First-principles data

A neutral Si atom on Ga's site in clean GaP(001) with the (2×4) mixed-dimer reconstruction (slab model with a 2.36 nm² lateral cell) was studied in HSE06-D3(BJ)//r2SCAN+rVV10 (remark: r2SCAN+rVV10 missed its lab check; the reference's carrier lies at the surface, so it depends on that one's depth), where its segregation energy from the 6th layer to the outermost layer, negative when segregation is favoured equals -0.44 eV, its segregation energy from the sixth atomic layer to the second atomic layer (a fourfold site next to one cation) (negative if favourable) equals -0.53 eV, its segregation energy from the sixth atomic layer to the second atomic layer (a fourfold site next to two cations) (negative if favourable) equals -0.56 eV, its segregation energy from the sixth atomic layer to the second atomic layer (a threefold site next to one cation) (negative if favourable) equals -0.39 eV and its energy change on moving the atom from the sixth to the fourth layer equals -0.41 eV.